Simulation summary

Calculations on an O atom (neighbours Ga at 1.83 Å (which has 4 O), Ga at 1.88 Å (4 O), Zn at 2.07 Å (5 O); 3.77 Å from the defect) at an O vacancy (charge 0; the missing O was bonded to 1 In, 2 Ga and 1 Zn; nearest metals Zn at 1.5 Å, Ga at 1.7 Å, Ga at 2.3 Å, In at 2.4 Å and Ga at 3.7 Å) in amorphous InGaZnO4 of low density (5.53 g/cm³) (1 eV broadening, energy scale calibrated to ZnO's measured peak) with r²SCAN with a full core hole (remark: not checked against measurements; a learned potential made the glass) yield a peak cross-section of the O K-edge absorption (1st of 2 peaks) of 1.34 Mb and a peak cross-section of the O K-edge absorption (2nd of 2 peaks) of 0.77 Mb.